Simulation summary

WC gives the (010) surface plane of MnP-type platinum monogermanide (Pnma) (film 3.7 angstroms in thickness) a workfunction of 5.02 eV. PBEsol predicts that the (001) surface plane of orthorhombic barium dichloride (film 4.7 angstroms in thickness) has a valence band maximum below the vacuum level of 7.76 eV. MACE-MPA-0 (machine-learned potential) predicts that the (110) surface plane of zinc blende cadmium monoxide (film 9.0 angstroms in thickness) has a surface energy σ of 0.72 J m-2. In experiments on CdO (Fm-3m), the mean surface energy is 0.5 J/m² (rough surface enthalpy from heat of dissolution of powder, heat of solution calorimetry). PBEsol predicts that a (100) film of Al2O3 (about 12 Å thick, with Ga for the outermost Al) has an EA of 3.51 eV. PBEsol predicts that Fe2SbAsS2 (P-1) (remark: without LO-TO splitting) has an ω_max(Γ) of 456 cm-1. LDA predicts that the (100) surface of MgPb (C2/m) (11.0 Å film) (remark: doubtful) has a density of electronic states g(E) within roughly 0.2 eV on either side of the Fermi level of 0.470 states/eV per atom. LDA gives Bi on the Sb site (site 3 of 4) in triclinic ordered GeSb₂Se₀.₅Te₃.₅ (P1) (substitution level 1/8) (remark: doubtful: it includes the strain energy of another functional's geometry) an energy of substitution of -0.20 eV. r2SCAN+rVV10+SOC predicts that a (010) film of PtAuSn₈ (thickness t ≈ 12 Å (ordered-cell indices), Ga substitution at the outermost Sn sites) has a workfunction of 4.01 eV.